Computed values

Compound & Symmetry & System & Method & Remark & Result \\
\hline
clean m-HfO$_{2}$($\bar{1}$11) & - & Zr atom (bonded to 4 N, and to 2 O of the surface) of intact adsorbed Zr(NMe2)4, coverage 0.76 per nm² & r2SCAN+rVV10 & - & distance from Zr to its nearest bonded N neighbour 2.06 angstrom; Zr-N bond length (max) 2.31 angstrom; d$_{min}$(Zr_ads–O_surf) 2.18 angstrom; maximum Zr–O bond distance to the substrate 2.42 angstrom; Δz above the uppermost heavy atom of the adsorbate-free surface 1.7 angstrom \\
periclase (MgO) & - & substitutional scandium on the magnesium site paired with substitutional titanium on the magnesium site (Sc$_{Mg}$–Ti$_{Mg}$), charge +1, spin 1, about C2v symmetry, nucleus: O with 1 Sc at 2.13 Å and 5 Mg at 2.13 Å, 4.65 Å from the atom with the most spin, mean of 2 alike & HSE06 & - & ¹⁷O hyperfine coupling (A$_{xx}$ + A$_{yy}$ + A$_{zz}$)/3 -0.04 MHz; ¹⁷O anisotropic HFCC A$_{aniso}$ (A∥ = A$_{iso}$ + 2A_aniso) -0.32 MHz; nuclear quadrupole coupling constant of ¹⁷O -0.18 MHz; electric field gradient asymmetry parameter 0.62; net spin within the atom's Voronoi cell 0.005 electrons; integrated p spin density inside the atomic PAW sphere 0.002 electrons \\
bromine-terminated silicon (100) in the 2×1 reconstruction (one Br at each end of every dimer) & - & one impact of a neutral 25 eV Cl atom, incident along the normal, aimed at a point 0.1 Å from the highest Si atom, on a line that passes 0.77 Å from Br 2.1 Å above the top and 0.10 Å from Si at the top, slab at 0 K & RPBE on r2SCAN geometries & not checked against measurements; one trajectory, not a mean & residual energy change ΔE (relaxed slab and departed species at rest minus unperturbed slab and free projectile) 3.85 eV \\
HfZrO4 & Pc & Ag on Hf's site, polar orthorhombic phase, Hf and Zr in alternate (001) planes, charge 0, spin 1/2, about C1 symmetry, nucleus: Zr with 7 O at 2.09 to 2.26 Å, 2.09 Å from the atom with the most spin & r2SCAN on HSE06 geometries & hardly checked against measurements for such a metal; the isotropic part is numerically unsure by about 3 MHz; the isotropic part lacks core polarization; in a test radical the isotropic part was over 25% off the all-electron value & isotropic component of the ⁹¹Zr hyperfine tensor 8.38 MHz \\
beta-Ga$_{2}$O$_{3}$ & C2/m & substitutional titanium on the gallium site (Ti$_{Ga}$), charge 0, spin 1/2, on the Ga site with 6 O at a mean 2.00 Å, about Cs symmetry, nucleus: Ga with 6 O at 1.93 to 2.07 Å, 3.07 Å from the atom with the most spin, mean of 2 alike & PBEsol on HSE06 geometries & the sign means little, as η is near 1 & ⁶⁹Ga nuclear quadrupole coupling eQV_zz/h -5.93 MHz \\
Ge(111) with every top Ge atom bearing a single H & - & etch step (*Ge)2GeCl2 + Cl(g) → (*Ge)GeCl3 + *Ge• (Cl• breaking the Ge-Ge back bond; once the site has reacted with 1 HCl), 1.25 nm² cell & rev-vdW-DF2//r2SCAN+rVV10 & r2SCAN+rVV10 missed its lab check on barriers; a barrierless path may exist; its electronic state is in doubt; semilocal DFT tends to lower or remove radicals' barriers; without the halogen atom's spin-orbit coupling & apparent activation barrier relative to the separated reactants -1.95 eV \\
gaseous Nb(NtBu)(OH)2 & - & name: (tert-butylimido)dihydroxoniobium & G0W0@ωB97X-D3(BJ)//ωB97X-D3(BJ) & not checked against measurements & E$_{B}$ of occupied level 19 (numbered from the HOMO, degenerate levels grouped) 29.9 eV \\
amorphous Ga-Zn oxide (Ga:Zn = 1:1) & - & O atom (bonded to 2 Ga and 1 Zn; 3.91 Å from the defect) at an O vacancy holding two H (charge +2; as one H on metal and a hydroxyl; the missing O was bonded to 1 Ga and 2 Zn; nearest metals Ga at 1.7 Å, Zn at 2.1 Å, Zn at 2.1 Å, Zn at 2.9 Å and Zn at 3.8 Å) & HSE06 on r2SCAN geometries & such values missed their lab check; a learned potential made the glass & ¹⁷O quadrupolar coupling constant C_Q 5.55 MHz \\
4H-polytype SiC(0001) covered by H & - & reaction SiH4(g) + H* → SiH3* + H2(g) (exchange with a surface group; the molecule's Si atom gives one of its own H atoms to the leaving group, and takes the surface's) at a surface Si atom, 0.98 nm² cell & ωB97M-V//r2SCAN+rVV10 & not checked against measurements & overall reaction energy at the best site found, separated reactants to separated products 0.19 eV \\
bare amorphous Al$_{2}$O$_{3}$ & - & one impact of a neutral 15 eV Ar atom, incident along the normal, aimed at a point 0.1 Å from the highest Al atom, on a line that passes 0.10 Å from Al 0.5 Å below the top and 1.69 Å from O at the top, slab at 0 K & r2SCAN molecular dynamics & not checked against measurements; the total energy wasn't well conserved; one trajectory, not a mean; a learned potential made the glass & kinetic energy of the scattered Ar 1.21 eV; reflected Ar energy as a percentage of its incident energy 8.1 % \\
OsAl & Pm-3m & Ta migration by the vacancy mechanism, starting from Ta on Os's site and a vacancy of Os, whose lowest pair has Ta moved to Al's site & optB86b-vdW on r2SCAN geometries & not checked against measurements; the host rearranges differently round the pair and the lone vacancy & binding energy of the solute–vacancy pair (positive values mean binding) 0.88 eV \\
A-La$_{2}$O$_{3}$ & - & substitutional germanium on the lanthanum site paired with substitutional germanium on the lanthanum site (Ge$_{La}$–Ge$_{La}$), charge -2, on the O site with 4 La at 2.37 to 2.45 Å, atom: Ge with 3 O at 1.83 to 2.10 Å, part of the defect & PBEsol ΔSCF on r2SCAN geometries & such values missed their lab check & Ge 2p core-level binding energy shift relative to substitutional Ge on the La site in charge state +1 -1.41 eV \\